DFT results

ZrTi2Nb6(110) slab in C2/m, no. 12, t_film = 8.3 Å
functional: r²SCAN
density of states N(E) averaged over approximately EF ± 0.2 eV: 1.166 states/eV per atom